DFT results

Crystal & Case & Method & Remark & Result \\
\hline
Si vacancy near the interface of SiO2 on the (1-100) face of 4H-SiC & in 4H-SiC, d = 2.1 Å from interface 2, site CN = 4 (C) & TASK & one site in one model; the same calculation in HSE06 missed its lab check & U_eff (q = -2) 0.58 eV \\
interstitial H near the interface of amorphous Al2O3 on bixbyite In2O3(001) & 4.9 Å into the amorphous Al2O3 from interface 2, bonded to 1 O at charge +1, bonded to 2 Al at charge -1 & r2SCAN & one site in one model; its depth differs with its charge; the same calculation in HSE06 missed its lab check & U_eff (q = 0) -2.79 eV \\
V_Si near the interface of SiO2 on strain-relaxed Si0.5Ge0.5(001) & at a depth of 8.9 Å in the Si0.5Ge0.5 from interface 2, with 2 Ge + 2 Si as nearest neighbors & TASK & one site in one model; a nearby site is lower; a lower state of another sort isn't counted; the same calculation in HSE06 missed its lab check & U_eff (q = -3) 0.17 eV \\
missing In atom near the interface of an Al2O3 film on In0.5Ga0.5As(110) & 2.6 Å into In0.5Ga0.5As from interface 2, lower (110) face of In0.5Ga0.5As against Al2O3, site bonded to 4 As & r2SCAN & one site in one model; includes a wider rearrangement of the stack; the carrier is trapped on other atoms nearby; the defect moves or rebonds away from this site; not converged with the cell's size; a charge may be bound only by the small cell; an unsure charge correction; the same calculation in HSE06 missed its lab check & U_eff (q = -2) -0.41 eV \\
interstitial oxygen near the interface between amorphous HfO2 and the underlying amorphous Al2O3 & on the a-Al2O3 side, 0.9 Å from interface 2, bonds: 2 O at charge +2, 2 Al and 2 Hf at charge -2 & r2SCAN & one site in one model; includes a wider rearrangement of the stack; the defect moves or rebonds away from this site; not converged with the cell's size; the same calculation in HSE06 missed its lab check & U_eff (q = -1) -0.12 eV \\